Si3N4 (amorphous, rearranged, with NH2 and NH), one impact of a neutral 25 eV Ne atom, incident along the normal, aimed at a point 0.1 Å from the highest Si atom, on a line that passes 0.60 Å from H 0.7 Å above the top and 0.66 Å from N at the top, slab at 0 K by RPBE molecular dynamics (remark: not checked against measurements; one trajectory, not a mean; a learned potential made the glass) → kinetic energy of the reflected neon atom 2.61 eV, energy ratio E1/E0 of the scattered Ne projectile 10.4 %